Q: What does MACE-MPA-0 (machine-learned potential) give for HfV4CN4 [R3m]?
A: The formation enthalpy is -1.06 eV atom⁻¹.

Q: What does PET-OMat-S (machine-learned potential) give for CdGaAsSe [R3m] (with the lattice vectors of CdGaSbSe)?
A: The stiffness matrix element C44 is 21.34 GPa, the Voigt-Reuss-Hill Poisson ratio ν_VRH is 0.173, the longitudinal wave speed c_L in a polycrystal is 3.504 km s⁻¹, the polycrystalline shear wave velocity is 2.204 km s⁻¹ and the Θ_D (elastic) is 232.4 K.

Task: estimate the DFT (r2SCAN) result for YScGaN3 [Imm2] (5 GPa).
Answer: unit-cell edge length a 3.185 Å, lattice parameter b 4.649 Å, lattice constant c 9.481 Å, ρ 5.810 g/cc, nearest-neighbor distance averaged over all atoms 2.186 Å and shortest bond length from Ga to its first coordination sphere 2.115 Å

Task: estimate the M05 result for K2MgZrSe3S [Pm].
Answer: calculated bandgap 2.78 eV

Task: estimate the hybrid DFT (HSE06) result for CoAuCu4Sn6 [P-3m1] (5 GPa).
Answer: calculated bandgap 0.00 eV

Q: What does vdW-DF-cx give for Au4Ag2Sn3 [C2/m] (remark: doubtful: it relaxed to a cell whose proportions differ from the given one's by over 8%)?
A: The atomic volume is 20.0 Å³ per atom.

Q: What does DFT (r2SCAN) give for D019 Fe3Ge?
A: The magnetization M is 1.91 μB per atom.
In experiments on it, the saturation moment per atom is 1.65 μB (ε (hexagonal)).

Task: estimate the DFT (r2SCAN) result for MnPtTe [R3m] (-0.5% axial strain in the [1-100] direction).
Answer: near-Fermi-level density of states (DOS, window half-width ≈ 0.4 eV) 0.176 states/eV per atom and largest local spin magnetic moment μ_spin 4.292 μB

Q: What does SevenNet-l3i5 (machine-learned potential) give for Fe4IrCd5 [P4/mmm]?
A: The atomic volume is 16.3 Å³ per atom.

Q: What does MACE-MPA-0 (machine-learned potential) give for CdY2GaO [P4/mmm]?
A: The incompressibility is 75 GPa.

Task: estimate the optPBE-vdW result for SnS [Pm-3m].
Answer: formation enthalpy -0.29 eV atom⁻¹
In experiments on SnS (Pnma), the formation enthalpy is -24 kcal/mol, or -0.52 eV/atom (298 K).

Q: What does HSEsol give for γ-selenious anhydride?
A: The calculated direct band gap is 5.181 eV.

Task: estimate the DFT (PBEsol) result for Nb2Mo5 [C2/m] (+3% equibiaxial strain in (001)).
Answer: atomic volume 16.5 Å³ per atom

Task: estimate the DFT (PBEsol) result for AlB2P2Sb [P3m1].
Answer: incompressibility 107 GPa

Q: What does PBEsol+DMFT give for Hf3NbCN2 [Imm2] (+0.5% uniaxial strain along [001])?
A: The largest long-lived d-shell local moment in the paramagnetic state is 0.033 μB, the largest equal-time local magnetic moment of any d shell is 1.663 μB and the quasiparticle mass enhancement is 1.030.

Task: estimate the DFT (PBEsol) result for Pd5Cu4 [I4/mmm] (-2% equibiaxial strain in (100)).
Answer: atomic volume 13.0 Å³ per atom

Task: estimate the DFT (LDA) result for Pt4In [Imma] (remark: doubtful).
Answer: near-Fermi-level density of states (DOS, window half-width ≈ 0.2 eV) 0.600 states/eV per atom

Task: estimate the DFT (r2SCAN) result for Hf4ZrTiN4O6 [Cm] (2 GPa).
Answer: absorption edge at α = 10 μm⁻¹ 2.957 eV, optical reflectivity at a wavelength of 589 nm 18.80 %, real part of the complex refractive index at 589 nm 2.531, imaginary refractive index (589 nm) 0.000, real part of the complex refractive index at 193 nm 2.466 and imaginary refractive index (193 nm) 1.055

Q: What does TM give for ScAl5B2N8 [P3m1]?
A: The atomic volume is 9.8 Å³ per atom.

Task: estimate the DFT (r2SCAN) result for Ag2TaNbO6 [R3].
Answer: electron band mass 0.77 m0

Task: estimate the DFT (PBEsol) result for MoCu2B4 [Immm] (uniaxial ε_[010] = +2.25%, ε_⊥ = 0).
Answer: near-Fermi-level density of states (DOS, window half-width ≈ 0.2 eV) 0.572 states/eV per atom, E(ε) − E(0) 4.649 meV atom⁻¹ and uniaxial stress (+ tensile, − compressive) 7.573 GPa

Task: estimate the DFT (r2SCAN) result for U2Ni3Al [P6_3/mmc].
Answer: magnetization M 0.55 μB per atom

Task: estimate the SG4 result for La9Co2Sn3 [P-3m1].
Answer: atomic volume 28.8 Å³ per atom

Q: What does HSE12 give for CuGePSe [R3m]?
A: The calculated bandgap is 0.00 eV.